Simulation summary

Crystal & System & Functional & Remark & O K-edge absorption cross section at the 1st of 3 peaks [Mb] & Oxygen K-edge photoabsorption cross section at peak 2 of 3 [Mb] & Absolute height of the 3rd of 3 oxygen K-edge absorption peaks [Mb] \\
\hline
amorphous InGaZnO4 of low density (5.53 g/cm³) & O atom (neighbours Ga at 1.85 Å (which has 4 O), In at 2.08 Å (5 O), In at 2.09 Å (5 O)), defect-free, quenched sample 3, 1 eV broadening, energy scale calibrated to ZnO's measured peak & LAK with a full core hole on r2SCAN geometries & not checked against measurements; a learned potential made the glass & 0.86 & 0.69 & 0.52 \\